Calculated properties

r²SCAN gives Sr$_4$OCl$_6$ (P6$_3$mc, no. 186) an incompressibility of 39 GPa.

r2SCAN+rVV10 gives Sc$_2$TeSe$_2$ (Immm, no. 71) an incompressibility of 49 GPa.

r2SCAN+rVV10 predicts that In$_2$GeS (I$\bar{4}$2d, no. 122) has an incompressibility of 54 GPa.

r²SCAN predicts that MgMnTe$_2$ (P$\bar{4}$m2, no. 115) has an incompressibility of 39 GPa.

r2SCAN+rVV10 predicts that NaSrTeF (P4/nmm) has an incompressibility of 40 GPa.

r²SCAN gives Hf$_3$ZrZnGa$_{11}$ (P4mm, no. 99) an incompressibility of 110 GPa.

r²SCAN predicts that LaCoSb$_3$ (Pbcm, no. 57) has an incompressibility of 66 GPa.

r²SCAN predicts that MnIn$_3$ (P4$_2$/mnm, no. 136) has an incompressibility of 45 GPa.

As measured, ZnSnP2 (I-42d) has a bulk modulus of 69.4 GPa (chalcopyrite, 298 K). r²SCAN gives chalcopyrite ZnSnP2 (I-42d) an incompressibility of 74 GPa.

r²SCAN predicts that La4Cu2O (I4/mmm) has an incompressibility of 63 GPa.

r²SCAN gives cadmium(II) sulfate (No. 216) an incompressibility of 60 GPa.

r2SCAN+rVV10 gives BaAs2P (C2) an incompressibility of 43 GPa.

r²SCAN gives Sr$_2$CoRuO$_6$ (C2/m, no. 12) an incompressibility of 162 GPa.

r2SCAN+rVV10 predicts that ZrSeS (P2$_1$/m, no. 11) has an incompressibility of 34 GPa.

r²SCAN predicts that GaAl$_2$As$_3$ (Cc, no. 9) has an incompressibility of 75 GPa.

r²SCAN predicts that ScInO$_3$ (R$\bar{3}$, no. 148) has an incompressibility of 183 GPa.

r²SCAN predicts that PrMgGa (P$\bar{6}$2m, no. 189) has an incompressibility of 58 GPa.

r²SCAN gives Zr$_5$Bi (Cmmm, no. 65) an incompressibility of 94 GPa.

r2SCAN+U predicts that Fe$_2$B$_2$O$_5$ (P$\bar{1}$, no. 2) has an incompressibility of 130 GPa.

r2SCAN+rVV10 gives Ca$_3$Bi$_2$O (Pbam, no. 55) an incompressibility of 41 GPa.

PBEsol gives Pr3Co3Ga (Cmcm) an incompressibility of 81 GPa.

r2SCAN+rVV10 gives Sr3CaS4 (Cmmm) an incompressibility of 56 GPa.

r²SCAN predicts that NaMgRhH$_6$ (F$\bar{4}$3m, no. 216) has an incompressibility of 54 GPa.

r2SCAN+rVV10 gives defect chalcopyrite HgGa$_2$Te$_4$ an incompressibility of 34 GPa.

r²SCAN gives Nb2FeB2 (P4/mbm) an incompressibility of 247 GPa.

r²SCAN gives Ba$_3$Ga$_2$Al$_3$ (P6$_3$/mmc, no. 194) an incompressibility of 39 GPa.

r²SCAN predicts that Nb2PdSe6 (C2/m) has an incompressibility of 30 GPa.

r2SCAN+rVV10 gives AgSbTe (C2/m, no. 12) an incompressibility of 36 GPa.

PBEsol gives Ti$_2$Ni$_3$Zn (P$\bar{3}$m1, no. 164) an incompressibility of 176 GPa.

r²SCAN gives TiS (P-6m2) an incompressibility of 149 GPa.

r²SCAN gives VAu2 (Immm) an incompressibility of 142 GPa.

r2SCAN+U gives Mg$_6$VO$_8$ (Fm$\bar{3}$m, no. 225) an incompressibility of 150 GPa.